Relaxed structures from a DFT study of OH adsorbed on Ir(111) precovered with 2.5 Me-amd per nm²

They can include metastable forms and reference structures, such as a clean host or a free molecule. Learned potentials proposed many of the starting structures, and made any amorphous part.

A slab (C16H37Ir150N8O), relaxed in rev-vdW-DF2 with the first 100 atoms held:
212
Lattice="13.643 0 0 -6.8215 11.8152 0 0 0 30" pbc="T T F"
Ir 1.364 0.788 6
Ir 4.093 0.788 6
Ir 6.821 0.788 6
Ir 9.55 0.788 6
Ir 12.279 0.788 6
Ir 0 3.151 6
Ir 2.729 3.151 6
Ir 5.457 3.151 6
Ir 8.186 3.151 6
Ir 10.914 3.151 6
Ir -1.364 5.514 6
Ir 1.364 5.514 6
Ir 4.093 5.514 6
Ir 6.822 5.514 6
Ir 9.55 5.514 6
Ir -2.729 7.877 6
Ir 0 7.877 6
Ir 2.729 7.877 6
Ir 5.457 7.877 6
Ir 8.186 7.877 6
Ir -4.093 10.24 6
Ir -1.364 10.24 6
Ir 1.364 10.24 6
Ir 4.093 10.24 6
Ir 6.822 10.24 6
Ir 0 0 8.228
Ir 2.729 0 8.228
Ir 5.457 0 8.228
Ir 8.186 0 8.228
Ir 10.914 0 8.228
Ir -1.364 2.363 8.228
Ir 1.364 2.363 8.228
Ir 4.093 2.363 8.228
Ir 6.822 2.363 8.228
Ir 9.55 2.363 8.228
Ir -2.729 4.726 8.228
Ir 0 4.726 8.228
Ir 2.729 4.726 8.228
Ir 5.457 4.726 8.228
Ir 8.186 4.726 8.228
Ir -4.093 7.089 8.228
Ir -1.364 7.089 8.228
Ir 1.364 7.089 8.228
Ir 4.093 7.089 8.228
Ir 6.821 7.089 8.228
Ir -5.457 9.452 8.228
Ir -2.729 9.452 8.228
Ir 0 9.452 8.228
Ir 2.729 9.452 8.228
Ir 5.457 9.452 8.228
Ir 0 1.575 10.456
Ir 2.729 1.575 10.456
Ir 5.457 1.575 10.456
Ir 8.186 1.575 10.456
Ir 10.914 1.575 10.456
Ir -1.364 3.938 10.456
Ir 1.364 3.938 10.456
Ir 4.093 3.938 10.456
Ir 6.822 3.938 10.456
Ir 9.55 3.938 10.456
Ir -2.729 6.301 10.456
Ir 0 6.301 10.456
Ir 2.729 6.301 10.456
Ir 5.457 6.301 10.456
Ir 8.186 6.301 10.456
Ir -4.093 8.665 10.456
Ir -1.364 8.665 10.456
Ir 1.364 8.665 10.456
Ir 4.093 8.665 10.456
Ir 6.821 8.665 10.456
Ir -5.457 11.027 10.456
Ir -2.729 11.027 10.456
Ir 0 11.027 10.456
Ir 2.729 11.027 10.456
Ir 5.457 11.027 10.456
Ir 1.364 0.788 12.684
Ir 4.093 0.788 12.684
Ir 6.821 0.788 12.684
Ir 9.55 0.788 12.684
Ir 12.279 0.788 12.684
Ir 0 3.151 12.684
Ir 2.729 3.151 12.684
Ir 5.457 3.151 12.684
Ir 8.186 3.151 12.684
Ir 10.914 3.151 12.684
Ir -1.364 5.514 12.684
Ir 1.364 5.514 12.684
Ir 4.093 5.514 12.684
Ir 6.822 5.514 12.684
Ir 9.55 5.514 12.684
Ir -2.729 7.877 12.684
Ir 0 7.877 12.684
Ir 2.729 7.877 12.684
Ir 5.457 7.877 12.684
Ir 8.186 7.877 12.684
Ir -4.093 10.24 12.684
Ir -1.364 10.24 12.684
Ir 1.364 10.24 12.684
Ir 4.093 10.24 12.684
Ir 6.822 10.24 12.684
Ir -0.002 0.002 14.912
Ir 5.457 -0.001 14.907
Ir 1.35 2.35 14.91
Ir 4.088 2.382 14.91
Ir 6.823 2.366 14.872
Ir 9.561 2.36 14.906
Ir -2.73 4.742 14.916
Ir -0.003 4.721 14.88
Ir 2.728 4.723 14.908
Ir 5.439 4.72 14.914
Ir 8.182 4.749 14.904
Ir -4.089 7.087 14.905
Ir -1.38 7.084 14.913
Ir 1.377 7.077 14.913
Ir 4.081 7.08 14.909
Ir 6.834 7.082 14.911
Ir -5.454 9.451 14.877
Ir -2.719 9.467 14.91
Ir -0.001 9.47 14.913
Ir 2.732 9.451 14.88
Ir 5.459 9.467 14.909
Ir -4.075 11.808 14.913
Ir 1.353 11.809 14.915
Ir 10.931 0.005 14.952
Ir 12.274 2.339 14.96
Ir 5.464 1.609 17.047
Ir 5.471 6.331 17.048
Ir -4.098 8.692 17.049
Ir 2.731 1.577 17.057
Ir 8.153 1.595 17.057
Ir 1.337 3.933 17.05
Ir 6.823 3.926 17.061
Ir 9.524 3.927 17.052
Ir -1.357 3.963 17.066
Ir 0.001 6.293 17.06
Ir -1.356 8.638 17.059
Ir 1.362 8.668 17.059
Ir 4.087 8.665 17.059
Ir 6.836 8.668 17.057
Ir -5.434 11.004 17.05
Ir 2.716 10.996 17.057
Ir 0.005 1.567 17.19
Ir 10.872 1.595 17.155
Ir 4.09 3.953 17.194
Ir -2.734 6.292 17.201
Ir 2.73 6.308 17.202
Ir 8.183 6.301 17.191
Ir -2.725 11.024 17.194
Ir -0.008 11.024 17.199
Ir 5.47 11.02 17.196
N -0.043 1.389 19.234
O 10.653 1.636 19.173
N 8.366 6.318 19.241
N -2.937 6.384 19.249
N -2.538 11.006 19.249
N -0.199 11.104 19.247
N 5.633 11.163 19.239
H 10.092 2.419 19.339
N 3.975 4.092 19.25
N 2.845 6.144 19.257
H 5.296 2.482 19.425
H 1.243 3.023 19.43
H 6.354 5.792 19.441
H 2.191 8.122 19.43
H 4.952 9.197 19.434
H -4.539 10.428 19.439
H 1.864 10.841 19.432
H -0.895 6.018 19.476
C 12.922 0.429 19.874
C 3.333 5.074 19.895
C 9.53 6.489 19.879
C -1.372 11.165 19.887
C 0.469 2.507 20.019
C 4.551 3.007 20.042
C 7.139 6.285 20.034
C -1.715 6.488 20.041
C 5.02 10.11 20.045
C -3.762 10.92 20.044
C 1.029 11.239 20.028
C 2.285 7.228 20.064
H 8.092 0.482 20.239
H -0.329 3.244 20.239
H -1.429 7.546 20.209
H 2.673 0.107 20.314
H 3.782 2.265 20.333
H 6.779 7.305 20.272
H 1.273 6.985 20.438
H 3.996 10.383 20.361
H 5.063 3.38 20.945
H 2.936 7.483 20.918
H 5.626 9.877 20.938
H 0.926 2.169 20.965
H 7.27 5.712 20.968
H -1.804 5.968 21.009
H -3.618 10.322 20.96
H 0.982 10.67 20.972
C 12.673 0.572 21.358
C 3.135 4.962 21.393
C 9.515 6.845 21.351
C -1.374 11.451 21.375
H 11.749 0.06 21.643
H 6.256 0.332 21.63
H 12.556 1.627 21.623
H 8.596 7.381 21.61
H -3.281 7.497 21.596
H 4.503 0.09 21.688
H 3.056 3.914 21.7
H 2.218 5.473 21.705
H 3.975 5.412 21.95
H 13.5 0.153 21.957
H 9.581 5.952 21.994
H -1.224 10.534 21.969

A slab (C16H37Ir150N8O), relaxed in rev-vdW-DF2 with the first 100 atoms held:
212
Lattice="13.643 0 0 -6.8215 11.8152 0 0 0 30" pbc="T T F"
Ir 1.364 0.788 6
Ir 4.093 0.788 6
Ir 6.821 0.788 6
Ir 9.55 0.788 6
Ir 12.279 0.788 6
Ir 0 3.151 6
Ir 2.729 3.151 6
Ir 5.457 3.151 6
Ir 8.186 3.151 6
Ir 10.914 3.151 6
Ir -1.364 5.514 6
Ir 1.364 5.514 6
Ir 4.093 5.514 6
Ir 6.822 5.514 6
Ir 9.55 5.514 6
Ir -2.729 7.877 6
Ir 0 7.877 6
Ir 2.729 7.877 6
Ir 5.457 7.877 6
Ir 8.186 7.877 6
Ir -4.093 10.24 6
Ir -1.364 10.24 6
Ir 1.364 10.24 6
Ir 4.093 10.24 6
Ir 6.822 10.24 6
Ir 0 0 8.228
Ir 2.729 0 8.228
Ir 5.457 0 8.228
Ir 8.186 0 8.228
Ir 10.914 0 8.228
Ir -1.364 2.363 8.228
Ir 1.364 2.363 8.228
Ir 4.093 2.363 8.228
Ir 6.822 2.363 8.228
Ir 9.55 2.363 8.228
Ir -2.729 4.726 8.228
Ir 0 4.726 8.228
Ir 2.729 4.726 8.228
Ir 5.457 4.726 8.228
Ir 8.186 4.726 8.228
Ir -4.093 7.089 8.228
Ir -1.364 7.089 8.228
Ir 1.364 7.089 8.228
Ir 4.093 7.089 8.228
Ir 6.821 7.089 8.228
Ir -5.457 9.452 8.228
Ir -2.729 9.452 8.228
Ir 0 9.452 8.228
Ir 2.729 9.452 8.228
Ir 5.457 9.452 8.228
Ir 0 1.575 10.456
Ir 2.729 1.575 10.456
Ir 5.457 1.575 10.456
Ir 8.186 1.575 10.456
Ir 10.914 1.575 10.456
Ir -1.364 3.938 10.456
Ir 1.364 3.938 10.456
Ir 4.093 3.938 10.456
Ir 6.822 3.938 10.456
Ir 9.55 3.938 10.456
Ir -2.729 6.301 10.456
Ir 0 6.301 10.456
Ir 2.729 6.301 10.456
Ir 5.457 6.301 10.456
Ir 8.186 6.301 10.456
Ir -4.093 8.665 10.456
Ir -1.364 8.665 10.456
Ir 1.364 8.665 10.456
Ir 4.093 8.665 10.456
Ir 6.821 8.665 10.456
Ir -5.457 11.027 10.456
Ir -2.729 11.027 10.456
Ir 0 11.027 10.456
Ir 2.729 11.027 10.456
Ir 5.457 11.027 10.456
Ir 1.364 0.788 12.684
Ir 4.093 0.788 12.684
Ir 6.821 0.788 12.684
Ir 9.55 0.788 12.684
Ir 12.279 0.788 12.684
Ir 0 3.151 12.684
Ir 2.729 3.151 12.684
Ir 5.457 3.151 12.684
Ir 8.186 3.151 12.684
Ir 10.914 3.151 12.684
Ir -1.364 5.514 12.684
Ir 1.364 5.514 12.684
Ir 4.093 5.514 12.684
Ir 6.822 5.514 12.684
Ir 9.55 5.514 12.684
Ir -2.729 7.877 12.684
Ir 0 7.877 12.684
Ir 2.729 7.877 12.684
Ir 5.457 7.877 12.684
Ir 8.186 7.877 12.684
Ir -4.093 10.24 12.684
Ir -1.364 10.24 12.684
Ir 1.364 10.24 12.684
Ir 4.093 10.24 12.684
Ir 6.822 10.24 12.684
Ir 5.456 0.014 14.905
Ir 8.187 0.001 14.883
Ir 10.914 0 14.878
Ir -1.363 2.364 14.877
Ir 1.367 2.373 14.912
Ir 4.091 2.361 14.913
Ir 6.806 2.351 14.913
Ir 9.547 2.387 14.919
Ir 5.446 4.716 14.905
Ir 8.186 4.728 14.907
Ir 10.9 4.722 14.909
Ir -1.349 7.076 14.914
Ir 1.364 7.084 14.911
Ir 4.087 7.086 14.877
Ir 6.843 7.078 14.907
Ir 9.533 7.098 14.945
Ir -5.453 9.447 14.92
Ir -2.738 9.436 14.905
Ir 0.018 9.441 14.909
Ir 2.716 9.44 14.914
Ir 5.46 9.449 14.881
Ir -6.807 11.796 14.903
Ir -4.107 11.804 14.909
Ir 0.024 4.74 14.96
Ir 2.729 4.704 14.952
Ir -0.035 1.56 17.048
Ir 6.826 3.93 17.039
Ir -2.714 6.304 17.046
Ir 5.444 6.321 17.049
Ir -1.367 8.693 17.048
Ir -2.705 11.041 17.047
Ir 2.709 1.537 17.055
Ir 8.191 1.557 17.069
Ir 10.92 1.554 17.067
Ir -1.378 3.908 17.056
Ir 2.764 6.317 17.054
Ir 4.109 8.659 17.07
Ir 6.771 8.661 17.057
Ir 0.014 11.033 17.056
Ir 2.737 11.047 17.063
Ir 5.431 11.015 17.065
Ir 5.465 1.581 17.201
Ir 1.35 3.911 17.161
Ir 9.555 3.938 17.196
Ir 4.123 3.951 17.182
Ir -0.017 6.324 17.196
Ir 8.179 6.293 17.19
Ir -4.075 8.694 17.185
Ir 1.36 8.671 17.2
Ir -5.458 11.019 17.193
N 5.277 1.705 19.242
O 1.362 3.615 19.171
N 4.305 3.833 19.226
N 8.104 6.041 19.236
N 0.027 6.531 19.247
N 1.343 8.469 19.246
N -4.009 8.939 19.233
H 0.723 2.886 19.289
N 9.41 4.098 19.251
N -5.363 10.844 19.251
H -1.537 5.159 19.437
H 4.002 5.89 19.442
H -3.055 7.096 19.428
H 6.547 0.066 19.483
H -0.11 0.387 19.47
H 10.915 2.672 19.509
H 7.215 7.923 19.453
H 2.171 10.378 19.455
C 4.664 2.717 19.869
C 8.608 4.974 19.868
C 0.778 7.438 19.884
C -4.568 9.971 19.877
C 5.738 0.568 20.034
C 3.857 4.972 20.031
C 7.289 6.977 20.008
C -3.141 8.04 19.986
C 2.093 9.446 20.034
C 0.739 0.013 20.059
C 10.037 3.049 20.053
C -0.754 5.602 20.069
H 6.258 6.602 20.144
H -2.119 8.455 20.089
H 9.356 2.189 20.202
H 3.126 9.102 20.232
H -1.888 11.636 20.179
H 1.381 0.877 20.317
H 2.784 4.882 20.267
H -0.125 4.78 20.444
H -1.245 6.121 20.91
H 6.135 0.881 21.014
H 10.375 3.427 21.032
H 4.444 5.068 20.96
H 7.732 7.19 20.996
H -3.548 7.808 20.985
H 1.59 9.678 20.987
H -6.487 11.381 20.982
C 4.33 2.584 21.34
C 8.227 4.73 21.314
C -4.268 10.164 21.349
C 1.009 7.283 21.373
H 8.248 3.66 21.545
H 7.213 5.096 21.509
H 4.144 1.536 21.599
H 3.423 3.154 21.57
H 2.026 7.597 21.636
H -3.228 9.895 21.567
H -4.414 11.207 21.649
H 0.889 6.239 21.678
H 5.142 2.952 21.991
H 8.909 5.241 22.016
H 0.307 7.894 21.965
H -4.916 9.536 21.985

A slab (C16H37Ir150N8O), relaxed in rev-vdW-DF2 with the first 100 atoms held:
212
Lattice="13.643 0 0 -6.8215 11.8152 0 0 0 30" pbc="T T F"
Ir 1.364 0.788 6
Ir 4.093 0.788 6
Ir 6.821 0.788 6
Ir 9.55 0.788 6
Ir 12.279 0.788 6
Ir 0 3.151 6
Ir 2.729 3.151 6
Ir 5.457 3.151 6
Ir 8.186 3.151 6
Ir 10.914 3.151 6
Ir -1.364 5.514 6
Ir 1.364 5.514 6
Ir 4.093 5.514 6
Ir 6.822 5.514 6
Ir 9.55 5.514 6
Ir -2.729 7.877 6
Ir 0 7.877 6
Ir 2.729 7.877 6
Ir 5.457 7.877 6
Ir 8.186 7.877 6
Ir -4.093 10.24 6
Ir -1.364 10.24 6
Ir 1.364 10.24 6
Ir 4.093 10.24 6
Ir 6.822 10.24 6
Ir 0 0 8.228
Ir 2.729 0 8.228
Ir 5.457 0 8.228
Ir 8.186 0 8.228
Ir 10.914 0 8.228
Ir -1.364 2.363 8.228
Ir 1.364 2.363 8.228
Ir 4.093 2.363 8.228
Ir 6.822 2.363 8.228
Ir 9.55 2.363 8.228
Ir -2.729 4.726 8.228
Ir 0 4.726 8.228
Ir 2.729 4.726 8.228
Ir 5.457 4.726 8.228
Ir 8.186 4.726 8.228
Ir -4.093 7.089 8.228
Ir -1.364 7.089 8.228
Ir 1.364 7.089 8.228
Ir 4.093 7.089 8.228
Ir 6.821 7.089 8.228
Ir -5.457 9.452 8.228
Ir -2.729 9.452 8.228
Ir 0 9.452 8.228
Ir 2.729 9.452 8.228
Ir 5.457 9.452 8.228
Ir 0 1.575 10.456
Ir 2.729 1.575 10.456
Ir 5.457 1.575 10.456
Ir 8.186 1.575 10.456
Ir 10.914 1.575 10.456
Ir -1.364 3.938 10.456
Ir 1.364 3.938 10.456
Ir 4.093 3.938 10.456
Ir 6.822 3.938 10.456
Ir 9.55 3.938 10.456
Ir -2.729 6.301 10.456
Ir 0 6.301 10.456
Ir 2.729 6.301 10.456
Ir 5.457 6.301 10.456
Ir 8.186 6.301 10.456
Ir -4.093 8.665 10.456
Ir -1.364 8.665 10.456
Ir 1.364 8.665 10.456
Ir 4.093 8.665 10.456
Ir 6.821 8.665 10.456
Ir -5.457 11.027 10.456
Ir -2.729 11.027 10.456
Ir 0 11.027 10.456
Ir 2.729 11.027 10.456
Ir 5.457 11.027 10.456
Ir 1.364 0.788 12.684
Ir 4.093 0.788 12.684
Ir 6.821 0.788 12.684
Ir 9.55 0.788 12.684
Ir 12.279 0.788 12.684
Ir 0 3.151 12.684
Ir 2.729 3.151 12.684
Ir 5.457 3.151 12.684
Ir 8.186 3.151 12.684
Ir 10.914 3.151 12.684
Ir -1.364 5.514 12.684
Ir 1.364 5.514 12.684
Ir 4.093 5.514 12.684
Ir 6.822 5.514 12.684
Ir 9.55 5.514 12.684
Ir -2.729 7.877 12.684
Ir 0 7.877 12.684
Ir 2.729 7.877 12.684
Ir 5.457 7.877 12.684
Ir 8.186 7.877 12.684
Ir -4.093 10.24 12.684
Ir -1.364 10.24 12.684
Ir 1.364 10.24 12.684
Ir 4.093 10.24 12.684
Ir 6.822 10.24 12.684
Ir 2.73 0.022 14.916
Ir 5.46 0 14.88
Ir 8.194 0.016 14.915
Ir 4.096 2.37 14.909
Ir 6.838 2.357 14.915
Ir 9.547 2.361 14.905
Ir 12.28 2.357 14.872
Ir -0.001 4.729 14.874
Ir 2.741 4.713 14.925
Ir 5.45 4.716 14.912
Ir 8.201 4.716 14.912
Ir 10.899 4.716 14.907
Ir -4.086 7.09 14.882
Ir 1.36 7.101 14.925
Ir 4.102 7.091 14.862
Ir 6.827 7.107 14.91
Ir -2.707 9.444 14.917
Ir 0.008 9.449 14.91
Ir 2.715 9.446 14.914
Ir 8.177 9.447 14.909
Ir 5.463 9.457 14.906
Ir 4.107 11.8 14.914
Ir 6.815 11.805 14.909
Ir 1.388 2.378 14.958
Ir -1.337 7.096 14.959
Ir 10.937 1.558 17.049
Ir -1.401 3.893 17.041
Ir 2.789 6.335 17.033
Ir 4.082 8.646 17.047
Ir -0.022 1.578 17.06
Ir 5.472 1.554 17.054
Ir 1.3 3.946 17.108
Ir 6.804 3.96 17.055
Ir -0.029 6.239 17.11
Ir -2.749 6.305 17.06
Ir 5.456 6.315 17.058
Ir 8.194 6.303 17.059
Ir -4.095 8.66 17.057
Ir -5.425 11.027 17.051
Ir -2.716 11.037 17.068
Ir 2.73 11.025 17.066
Ir -0.004 11.052 17.053
Ir 2.732 1.578 17.193
Ir 8.178 1.585 17.196
Ir 4.091 3.944 17.199
Ir 9.53 3.942 17.203
Ir -1.361 8.667 17.197
Ir 1.365 8.662 17.2
Ir 6.832 8.673 17.207
Ir 5.466 11.027 17.194
O 0.693 5.132 18.862
H 1.512 5.599 19.143
N 2.824 1.739 19.243
N 4.051 3.735 19.249
N 8.267 1.755 19.254
N 9.516 3.737 19.251
N -1.16 8.674 19.253
N 1.184 8.667 19.255
N 6.709 8.831 19.262
N 5.566 10.877 19.252
H 1.353 0.269 19.43
H 6.787 0.291 19.442
H 11.754 1.047 19.422
H 10.302 5.661 19.447
H 7.984 7.183 19.429
H -3.216 8.343 19.419
H 3.238 8.315 19.421
H 4.793 5.671 19.467
C 3.542 2.669 19.881
C 8.987 2.687 19.89
C 0.011 8.753 19.895
C 6.064 9.815 19.899
C 11.801 0.141 20.045
C 2.153 0.715 20.04
C 4.768 4.732 20.04
C 10.248 4.731 20.033
C 7.582 0.742 20.054
C 7.32 7.778 20.072
C -2.382 8.677 20.054
C 2.408 8.664 20.054
H -2.353 4.413 20.227
H 5.82 4.432 20.217
H -3.978 11.712 20.321
H -2.635 9.694 20.41
H 2.671 9.681 20.404
H 1.446 11.741 20.354
H 3.944 11.717 20.356
H 6.566 7.085 20.49
H 12.406 0.377 20.936
H 1.692 1.14 20.948
H -2.311 7.993 20.917
H 2.334 7.988 20.924
H 7.924 8.194 20.898
H 7.113 1.175 20.955
H 4.272 4.93 21.005
H 9.744 4.96 20.987
C 3.82 2.495 21.36
C 9.238 2.543 21.378
C 0.004 8.963 21.395
C 5.881 9.717 21.4
H 3.787 1.437 21.64
H 4.817 2.876 21.61
H 10.252 2.879 21.627
H 9.143 1.5 21.697
H 5.811 8.671 21.717
H 0.91 9.48 21.727
H -0.858 9.568 21.699
H 4.967 10.227 21.719
H -0.053 8.003 21.935
H 6.727 10.174 21.941
H 3.087 3.034 21.984
H 8.532 3.145 21.974

A slab (C16H37Ir150N8O), relaxed in rev-vdW-DF2 with the first 100 atoms held:
212
Lattice="13.643 0 0 -6.8215 11.8152 0 0 0 30" pbc="T T F"
Ir 1.364 0.788 6
Ir 4.093 0.788 6
Ir 6.821 0.788 6
Ir 9.55 0.788 6
Ir 12.279 0.788 6
Ir 0 3.151 6
Ir 2.729 3.151 6
Ir 5.457 3.151 6
Ir 8.186 3.151 6
Ir 10.914 3.151 6
Ir -1.364 5.514 6
Ir 1.364 5.514 6
Ir 4.093 5.514 6
Ir 6.822 5.514 6
Ir 9.55 5.514 6
Ir -2.729 7.877 6
Ir 0 7.877 6
Ir 2.729 7.877 6
Ir 5.457 7.877 6
Ir 8.186 7.877 6
Ir -4.093 10.24 6
Ir -1.364 10.24 6
Ir 1.364 10.24 6
Ir 4.093 10.24 6
Ir 6.822 10.24 6
Ir 0 0 8.228
Ir 2.729 0 8.228
Ir 5.457 0 8.228
Ir 8.186 0 8.228
Ir 10.914 0 8.228
Ir -1.364 2.363 8.228
Ir 1.364 2.363 8.228
Ir 4.093 2.363 8.228
Ir 6.822 2.363 8.228
Ir 9.55 2.363 8.228
Ir -2.729 4.726 8.228
Ir 0 4.726 8.228
Ir 2.729 4.726 8.228
Ir 5.457 4.726 8.228
Ir 8.186 4.726 8.228
Ir -4.093 7.089 8.228
Ir -1.364 7.089 8.228
Ir 1.364 7.089 8.228
Ir 4.093 7.089 8.228
Ir 6.821 7.089 8.228
Ir -5.457 9.452 8.228
Ir -2.729 9.452 8.228
Ir 0 9.452 8.228
Ir 2.729 9.452 8.228
Ir 5.457 9.452 8.228
Ir 0 1.575 10.456
Ir 2.729 1.575 10.456
Ir 5.457 1.575 10.456
Ir 8.186 1.575 10.456
Ir 10.914 1.575 10.456
Ir -1.364 3.938 10.456
Ir 1.364 3.938 10.456
Ir 4.093 3.938 10.456
Ir 6.822 3.938 10.456
Ir 9.55 3.938 10.456
Ir -2.729 6.301 10.456
Ir 0 6.301 10.456
Ir 2.729 6.301 10.456
Ir 5.457 6.301 10.456
Ir 8.186 6.301 10.456
Ir -4.093 8.665 10.456
Ir -1.364 8.665 10.456
Ir 1.364 8.665 10.456
Ir 4.093 8.665 10.456
Ir 6.821 8.665 10.456
Ir -5.457 11.027 10.456
Ir -2.729 11.027 10.456
Ir 0 11.027 10.456
Ir 2.729 11.027 10.456
Ir 5.457 11.027 10.456
Ir 1.364 0.788 12.684
Ir 4.093 0.788 12.684
Ir 6.821 0.788 12.684
Ir 9.55 0.788 12.684
Ir 12.279 0.788 12.684
Ir 0 3.151 12.684
Ir 2.729 3.151 12.684
Ir 5.457 3.151 12.684
Ir 8.186 3.151 12.684
Ir 10.914 3.151 12.684
Ir -1.364 5.514 12.684
Ir 1.364 5.514 12.684
Ir 4.093 5.514 12.684
Ir 6.822 5.514 12.684
Ir 9.55 5.514 12.684
Ir -2.729 7.877 12.684
Ir 0 7.877 12.684
Ir 2.729 7.877 12.684
Ir 5.457 7.877 12.684
Ir 8.186 7.877 12.684
Ir -4.093 10.24 12.684
Ir -1.364 10.24 12.684
Ir 1.364 10.24 12.684
Ir 4.093 10.24 12.684
Ir 6.822 10.24 12.684
Ir 0 0.015 14.904
Ir 5.441 0.009 14.946
Ir 1.356 2.356 14.91
Ir 4.098 2.362 14.914
Ir 6.811 2.351 14.906
Ir 9.571 2.356 14.907
Ir -2.725 4.723 14.88
Ir 0.001 4.723 14.879
Ir 2.746 4.712 14.911
Ir 5.445 4.713 14.911
Ir 8.183 4.744 14.905
Ir -1.366 7.114 14.919
Ir 1.365 7.087 14.878
Ir 4.096 7.086 14.884
Ir 6.822 7.085 14.908
Ir 9.538 7.076 14.912
Ir -0.017 9.447 14.916
Ir 5.47 9.442 14.916
Ir 8.172 9.438 14.902
Ir -2.728 9.454 14.907
Ir 2.733 9.474 14.912
Ir -4.076 11.806 14.906
Ir 1.381 11.807 14.914
Ir 4.093 11.813 14.909
Ir 12.284 2.338 14.961
Ir 2.71 1.571 17.048
Ir 8.179 1.604 17.046
Ir 6.847 3.958 17.05
Ir 9.557 3.951 17.049
Ir -4.092 8.656 17.04
Ir -5.462 11.014 17.042
Ir 0.022 11.03 17.049
Ir 5.472 11.004 17.047
Ir -1.354 3.976 17.066
Ir 1.353 3.954 17.065
Ir -2.719 6.285 17.068
Ir 0.011 6.286 17.067
Ir 2.719 6.317 17.064
Ir 5.422 6.295 17.06
Ir 1.376 8.641 17.057
Ir 4.084 8.641 17.067
Ir 0.007 1.567 17.168
Ir 5.477 1.605 17.189
Ir 10.884 1.581 17.196
Ir 4.098 3.936 17.195
Ir 8.19 6.31 17.202
Ir -1.356 8.665 17.192
Ir 6.823 8.663 17.189
Ir -2.732 11.015 17.188
Ir 2.724 11.03 17.194
O 0.191 1.444 19.183
N 10.738 1.428 19.246
N 5.547 1.839 19.238
N 6.927 8.523 19.242
N -1.505 8.82 19.248
N -2.821 10.756 19.229
N 2.828 11.168 19.242
N 4.213 3.761 19.253
N 8.05 6.47 19.251
H 0.765 2.202 19.41
H 11.356 3.419 19.42
H 1.467 9.593 19.415
H 6.355 10.531 19.447
H -0.328 11.801 19.436
H 3.126 0.825 19.456
H 9.421 4.913 19.46
H 2.67 5.148 19.484
H 0.008 7.404 19.513
C 10.27 0.35 19.885
C 5.008 2.885 19.877
C 7.38 7.441 19.883
C -2.322 9.686 19.86
C 6.405 0.931 19.995
C 8.622 5.386 20.047
C 6.318 9.595 20.027
C 2.218 10.103 20.037
H -4.721 11.32 20.027
C -3.674 11.674 19.981
H 7.429 1.339 20.109
C 11.184 2.553 20.073
C 3.535 4.781 20.052
C -0.877 7.772 20.051
H 4.191 5.651 20.246
H -1.553 6.906 20.191
H 5.254 9.379 20.242
H 7.872 4.601 20.267
H 2.957 9.337 20.342
H 12.137 2.329 20.574
H 10.414 2.828 20.817
H 1.708 10.497 20.932
H 3.526 0.032 21.003
H 5.987 0.7 20.99
H 3.166 4.373 21.008
H 9.063 5.752 20.989
H -0.55 8.15 21.034
H 6.856 9.771 20.974
C 5.336 3.094 21.341
C -2.733 9.426 21.295
C 10.453 0.259 21.385
C 7.099 7.296 21.365
H 6.375 2.804 21.545
H -2.679 8.357 21.527
H -3.767 9.754 21.458
H 5.22 4.144 21.625
H 7.034 6.24 21.647
H 6.146 7.772 21.624
H 11.378 0.762 21.687
H 3.69 11.031 21.711
H 9.619 0.737 21.928
H 4.687 2.491 21.999
H 7.886 7.761 21.984
H -2.094 9.962 22.017
